Simulation summary

| Crystal | Symmetry | System | Functional | Remark | Result |
|---|---|---|---|---|---|
| Ge<sub>5</sub>Si<sub>2</sub>C<sub>9</sub> | Pm | neutral germanium self-interstitial, 32-atom supercell | GFN1-xTB (tight binding) | - | DOS near E<sub>F</sub> (about ±0.4 eV) 0.208 states/eV per atom |
| GaCuPt<sub>2</sub> | Fmmm | - | DFT (r2SCAN) | - | DOS near E<sub>F</sub> (about ±0.4 eV) 0.242 states/eV per atom |
| Pt<sub>8</sub>CaSrB<sub>2</sub> | P-31m | - | DFT (PBEsol) | - | DOS near E<sub>F</sub> (about ±0.4 eV) 0.509 states/eV per atom |
| L12 Ir<sub>3</sub>V | - | zirconium dopant on a vanadium site, doped with 12.5% zirconium | DFT (r2SCAN) | - | DOS near E<sub>F</sub> (about ±0.4 eV) 0.547 states/eV per atom |
| Ca2Nb3O8 | C2/m | - | AM05 | doubtful: a missing or small moment may come from starting with too little spin, or none | DOS near E<sub>F</sub> (about ±0.4 eV) 0.299 states/eV per atom |
| NiRh<sub>3</sub> | I4/mmm | neutral missing rhodium atom (site 1 of 2), 32-atom supercell | hybrid DFT (HSE06) | - | DOS near E<sub>F</sub> (about ±0.4 eV) 0.666 states/eV per atom; DOS spin polarization near E<sub>F</sub> -20.12 %; largest local spin magnetic moment μ<sub>spin</sub> 1.350 μB |
| La<sub>2</sub>AsTe | R-3m | neutral interstitial hydrogen atom, 28-atom supercell | DFT (PBEsol) | - | DOS near E<sub>F</sub> (about ±0.4 eV) 0.379 states/eV per atom |
| RuTiSi | Pnma | germanium dopant on a silicon site, substitution level 1/8 | r²SCAN+rVV10 | - | DOS near E<sub>F</sub> (about ±0.4 eV) 0.443 states/eV per atom |
| Al<sub>5</sub>AsSe<sub>4</sub> | Immm | - | DFT (PBEsol) | - | DOS near E<sub>F</sub> (about ±0.4 eV) 0.331 states/eV per atom; VRH shear modulus G 35.16 GPa; E<sub>VRH</sub> 91.34 GPa; Hill-averaged Poisson ratio 0.299; v<sub>L</sub> (polycrystal) 5.197 km s⁻¹; shear sound speed (polycrystalline) 2.783 km s⁻¹ |
| Y<sub>6</sub>AsSb<sub>5</sub> | C2/m | - | AM05 | - | DOS near E<sub>F</sub> (about ±0.4 eV) 0.166 states/eV per atom |
| Pt<sub>3</sub>SrP | C2/m | - | hybrid DFT (HSE06) | - | DOS near E<sub>F</sub> (about ±0.4 eV) 0.321 states/eV per atom |
| NiRhFeMo | I-4m2 | neutral iron-on-nickel antisite defect, 36-atom supercell | DFT (r2SCAN) | doubtful | DOS near E<sub>F</sub> (about ±0.4 eV) 0.668 states/eV per atom; DOS spin polarization near E<sub>F</sub> -21.96 %; total spin magnetic moment of the cell 25.08 μB; largest local spin magnetic moment μ<sub>spin</sub> 2.883 μB |
| ZnTi<sub>3</sub>N | P6<sub>3</sub>/mmc | neutral nitrogen-on-zinc antisite defect, 30-atom supercell | DFT (r2SCAN) | - | DOS near E<sub>F</sub> (about ±0.4 eV) 0.526 states/eV per atom |
| Nb<sub>4</sub>O<sub>5</sub> | P4<sub>2</sub>/nmc | lutetium dopant on a niobium site, substitution level 1/16 | rev-vdW-DF2 | - | DOS near E<sub>F</sub> (about ±0.4 eV) 0.319 states/eV per atom |
| GaZnNi | Pmmm | neutral missing nickel atom, 36-atom supercell | HSEsol | - | DOS near E<sub>F</sub> (about ±0.4 eV) 0.285 states/eV per atom |
| ordered Sn<sub>0.0625</sub>Si<sub>0.9375</sub> | P3m1 | neutral silicon self-interstitial, 64-atom supercell | hybrid DFT (HSE06) | doubtful: a label or description may not fit the structure that was computed | DOS near E<sub>F</sub> (about ±0.4 eV) 0.059 states/eV per atom |
| rock-salt ZrC | Fm-3m | lead dopant on a zirconium site, substitution level 1/16 | SCAN+rVV10 | - | DOS near E<sub>F</sub> (about ±0.4 eV) 0.199 states/eV per atom |
| ZnPtBa | P6<sub>3</sub>/mmc | rubidium dopant on a barium site, substitution level 1/8 | DFT (r2SCAN) | doubtful | DOS near E<sub>F</sub> (about ±0.4 eV) 0.322 states/eV per atom |
| 2H-TaS2 | P63/mmc | Te substituting for S, 1 in 16 | DFT (LDA) | doubtful: the cells may differ in a second way, such as a distortion that only some of them made, so their differences needn't come from the stated change | DOS near E<sub>F</sub> (about ±0.4 eV) 0.628 states/eV per atom |
| Pt<sub>2</sub>Hf<sub>2</sub>Se<sub>5</sub>Te<sub>3</sub> | Pm | neutral missing platinum atom (next to 3 Se and 3 Te), 24-atom supercell | rVV10 | - | DOS near E<sub>F</sub> (about ±0.4 eV) 0.297 states/eV per atom |
| PdPtRuTa | Pmmm | neutral platinum-on-tantalum antisite defect, 32-atom supercell | BEEF-vdW | - | DOS near E<sub>F</sub> (about ±0.4 eV) 0.830 states/eV per atom |
| Ta4V3 | P6/mmm | - | DFT (r2SCAN) | - | DOS near E<sub>F</sub> (about ±0.4 eV) 0.961 states/eV per atom |
| Cu<sub>3</sub>CdTi<sub>8</sub> | C2/m | - | DFT (PBEsol) | - | DOS near E<sub>F</sub> (about ±0.4 eV) 0.903 states/eV per atom |
| Cu2HgGeSe2Te2 | C2 | Cl substituting for Te, 1 in 8 | BEEF-vdW | - | DOS near E<sub>F</sub> (about ±0.4 eV) 0.313 states/eV per atom |